First-principles data

Compound; Symmetry; Case; Theory; Remark; Result
Si(100)-(2×1) with the dangling bond of each dimer atom saturated by H; -; band of the Si-H stretch of SiH bonded to three Si (2 modes per cell) at the reacting site after the step Si-H* + RuCp2 → Si-Ru(C5H5)* + CpH, 1.2 nm² cell; r2SCAN+rVV10; "not checked against measurements; this method's intensities are noisy on Si and Ge, and weak ones by twofold or more; the product may have lower forms"; infrared intensity I⊥ (per cell, field perpendicular to the surface plane) 27 km/mol
Rh3Nb; P6_3/mmc; r2SCAN structure; r2SCAN + spin-orbit coupling + Boltzmann transport with a constant mean free path; "the same calculation in r2SCAN missed its lab check; may not be converged"; "initial slope dρ_H/dB of the ordinary Hall resistivity for B ∥ a at 295 K (negative if electron-like) 0.441 ×10⁻¹⁰ m³/C; low-field ordinary Hall coeff. (295 K, B ∥ c, n-type negative) 2.90 ×10⁻¹⁰ m³/C; orientationally averaged weak-field ordinary Hall coefficient at 295 K 1.26 ×10⁻¹⁰ m³/C"
4H-carborundum; P6_3mc; phosphorus replacing silicon adjacent to a silicon vacancy defect (P_Si–Vac_Si), 4H polytype, charge 0, Cs symmetry; PBEsol at r2SCAN's lattice; the ground state's spin is unsure; average distance between the defect P atom and 2 neighboring C atoms 1.791 Å
Ir(111), with a quarter layer of O in fcc hollows (2×2); -; Si atom (bonded to 2 N and 2 C) of intact adsorbed SiMe2(NMe2)2, coverage 0.98 per nm²; PBEsol ΔSCF on r2SCAN+rVV10 geometries; "not checked against measurements; the hole is probably overscreened in this small cell"; core-level Si 2p3/2 binding-energy shift (relative to Si bonded to 2 N and 2 C in gaseous SiMe2(NMe2)2, after adding the adsorbate-free surface's work function) 0.74 eV
bare TiN(100); -; etch step Cl2(g) → 2 Cl (each on 1 Ti) (Cl2 breaking its Cl-Cl bond), 1.16 nm² cell; r2SCAN+rVV10; not checked against measurements; product energy with respect to the separated reactants -5.49 eV
In2O3 in the amorphous state; -; In atom (bonded to 5 O at 2.08 to 2.24 Å), defect-free, quenched sample 1; HSE06 on r2SCAN geometries; "such values missed their lab check, which had only other elements; a learned potential made the glass; the sign means little, as η is near 1"; ¹¹⁵In NMR quadrupolar coupling parameter C_Q -285 MHz
Si dangling bond back-bonded to two O atoms and one Si atom near the SiO2/Si0.75Ge0.25(110) interface (Si0.75Ge0.25 strained to Si); -; 1.4 Å into the amorphous SiO2 from interface 1, total charge 0, reaction: Si-H + HF → Si-F + H2; DFT (r2SCAN); "one path at one site in one model; the products have a lower arrangement; not checked against measurements"; "activation energy of the reverse reaction 2.07 eV; ΔE = E_final − E_initial -0.62 eV"
clean amorphous InGaZnO4 surface; -; reaction H2O → OH* + H* (dissociative adsorption), 1.16 nm² cell; r2SCAN+rVV10; one patch of a glass that a learned potential made; "ZPVE correction to ΔE‡ referenced to the adsorbed reactants -0.09 eV; zero-point energy of the transition state relative to that of the isolated reactants 0.00 eV; zero-point correction to the adsorption energy of the unreacted molecule 0.09 eV; zero-point correction to the reaction energy (from the separated reactants to the product) 0.10 eV"
gaseous BMeEt; -; name: ethyl(methyl)boron; ωB97M-V//ωB97X-D3(BJ); not checked against measurements; "IE_v 7.05 eV; adiabatic electron affinity 0.16 eV; vertical electron detachment energy of the anion 0.38 eV"
intermediate in the gas-phase exchange of ligands between MoI4 and BH3 to give MoHI3 and BH2I; -; triplet, with both the old and the new bonds; PW6B95-D3(BJ)//ωB97X-D3(BJ) (ωB97X-V for some structures); not checked against measurements; H − H(separated reactants) at 298 K -87.3 kJ/mol
dissociation of adsorbed SiF2N(CH3)2 into adsorbed N(CH3)2 and SiF2 on Si-terminated hexagonal MoSi2(10-11); -; -; rev-vdW-DF2; this method missed its lab check; energy barrier for the surface reaction from the adsorbed initial state 0.70 eV
SiH2I2 adsorbed on AlN(0001), with NH2 on three in four of the top Al atoms and NH3 on the rest; -; coverage 1.00 per nm², intact; HSE06-D3//r2SCAN+rVV10; "not checked against measurements; the slab has an unscreened polarization field"; binding energy to the surface (negative if bound) -0.58 eV
silicon carbodiimide nitride; Aea2; arsenic replacing silicon (As_Si); hybrid DFT (HSE06); "the host's gap may be too narrow; this method missed its lab check"; "(+/−) defect level above the top of the valence band 2.63 eV; (+/−) defect level below the bottom of the conduction band 3.18 eV"
a-Si3N4 with 4.3 NH2/nm² and 4.3 NH/nm²; -; "reaction Mo(PhEt)2 → Mo(PhEt)* + PhEt (Mo(PhEt)2 = bis(ethylbenzene)molybdenum) at a full inhibitor layer of butanal (bound by butanal → C4H8O*; 0.9 per nm²), 1.16 nm² cell, gas at 10 Pa"; transition-state theory on rev-vdW-DF2//r2SCAN+rVV10; "not checked against measurements; crowded by its periodic images; from a constrained structure, not a true saddle; its edge-sharing tetrahedra may be unusually reactive; one patch of a glass that a learned potential made; the slab has a lower form; with estimated vibrations"; "Arrhenius activation energy for reaction from the adsorbed state (250 °C) 1.51 eV; common logarithm of the forward reaction rate coefficient (per second, from the adsorbed state) at 250 °C -3.5"
the aqueous half-reaction [CeCl(H2O)7]³⁺ + e⁻ ⇌ [CeCl(H2O)7]²⁺; -; -; ωB97M-V/SMD//B3LYP-D4 with 12 explicit outer waters; the method's mean absolute error on like measurements is 0.19 V; E⁰ vs. standard hydrogen electrode 2.04 V
ruthenium adsorption system on bcc molybdenum (110) with one adsorbed atom per cell; -; 112 Å² surface cell; DFT (r2SCAN); -; mean Mo-Ru nearest-neighbour distance for bonds between added atoms and the substrate 2.59 Å
the gas-phase dissociative electron attachment e⁻ + OsOF4 → OsF4 + O⁻; -; -; ωB97M-V//ωB97X-D3(BJ); "not checked against measurements; a ground state's spin is unsure"; thermochemical threshold at 0 K 3.10 eV
gas-phase dissociative ionization e⁻ + i-C3F7OCH3 → CF3CF(O)CF3 + CH3⁺ + 2 e⁻; -; parent molecule: heptafluoroisopropyl methyl ether; PBE0-D3(BJ)//ωB97X-D3(BJ); -; thermochemical threshold at 0 K 13.50 eV
gaseous HCHO; -; name: formaldehyde; B2GP-PLYP-D3(BJ)//ωB97X-D3(BJ); -; "IE_v 10.93 eV; IE_ad 10.84 eV"
reaction dmpd* + O* → CH3C(CH2)CHC(CH2)CH2* + OH* on Ru(10-15); -; dmpd: 2,4-dimethylpentadienyl; r2SCAN+rVV10//rev-vdW-DF2; the same calculation in rev-vdW-DF2 missed its lab check; activation energy relative to the separately adsorbed reactants 1.80 eV
amorphous In-Ga-Zn oxide (In:Ga:Zn = 3:1:1); -; "In atom (with a share of the trapped electrons; neighbours O at 2.12, 2.16, 2.33 and 2.39 Å; nearest metal Ga at 2.64 Å; 2.3 Å from the defect) at an O vacancy holding one H (charge -1; as H on metal; the missing O was bonded to 2 In and 2 Zn; nearest metals Zn at 2.0 Å, In at 2.3 Å, In at 2.4 Å, Ga at 2.5 Å and Zn at 2.6 Å)"; DFT (r2SCAN); "such values missed their lab check, which had only other elements; a learned potential made the glass; it may ionize in a larger cell; metals trap two of the electrons, and in HSE06 such forms are almost never as stable as charge +1; the sign means little, as η is near 1"; "¹¹⁵In NMR quadrupolar coupling parameter C_Q 292 MHz; asymmetry ηQ of the quadrupole coupling tensor 0.89"
gas-phase ligand-exchange reaction NbCl5 + AlI3 → NbCl4I + AlClI2; -; -; ωB97X-D3(BJ); -; "reaction entropy change ΔS at 298 K and a pressure of 1 bar 19.9 J/(mol K); ΣZPE(products) − ΣZPE(reactants) -0.2 kJ/mol"
amorphous In-Ga-Zn oxide (In:Ga:Zn = 3:2:1); -; O atom (bonded to 2 In and 1 Ga at 1.78 to 2.30 Å), defect-free, quenched sample 2; HSE06 on r2SCAN geometries; "such values missed their lab check; a learned potential made the glass"; C_Q(¹⁷O) 5.06 MHz
HfO2(-111) (monoclinic, hydroxylated, terminal OH 2.3/nm², bridging OH 2.3/nm²); -; "band of the antisymmetric Hf-O stretch of O bonded to three Hf (mixed with the skeletal bend at Hf bonded to Cl and six O; one mode per cell) at the reacting site before the step O-H* + O-HfCl3* → (O)2HfCl2* + HCl (earlier: HfCl4 binds at O-H and loses Cl as HCl), 1.3 nm² cell"; rev-vdW-DF2; such values missed their lab check in r2SCAN+rVV10; ω_harm 647 1/cm